Simulation summary

rVV10 predicts that ScAlSb2S6 in R3m, no. 160 has a formation energy from the elements of -0.93 eV/atom.
GGA-PBEsol gives Na4SrAs2 in R-3m, no. 166 a formation energy from the elements of -0.57 eV/atom.
GGA-PBEsol gives Hf3ZrCN3 in I4mm, no. 107 a formation energy from the elements of -1.71 eV/atom.
r²SCAN+SOC predicts that SrSbS2Cl in C2/m (remark: doubtful: it includes the strain energy of another functional's geometry) has a formation energy from the elements of -1.45 eV/atom.